Simulation summary

Task: estimate the transition-state theory on rev-vdW-DF2//r2SCAN+rVV10 result for the reaction BCl2* → BCl* + Cl* (decomposition of an adsorbed fragment; the group's Cl moves to a surface Ge atom that is two bonds from its site, and its B atom bonds to a surface Ge atom that is two bonds from its site) at the two atoms of one dimer (Ge-BCl2 and Ge-Cl) on otherwise bare Ge(001)-(2×1) (A = 2.56 nm² per surface cell) (remark: r2SCAN+rVV10 missed its lab check on barriers).
Answer: log₁₀ of the first-order rate constant for barrier crossing at 300 °C, in s⁻¹ 2.5, log₁₀ of the first-order rate constant for barrier crossing at 400 °C, in s⁻¹ 4.0 and log₁₀ of the first-order rate constant for barrier crossing at 500 °C, in s⁻¹ 5.2

Q: What does HSE06 give for a regular Si-Si bond with added O near the SiO2/Si(001) interface (model 3) (1.6 Å from interface 1 on the Si side) (remark: one site in one model)?
A: The net spin moment, q = 0 is 0.00 Bohr magnetons, the shortest bond length of the O atom, to Si, charge state 0 is 1.641 Å and the IAO charge of the O atom, charge state 0 is -0.91 e.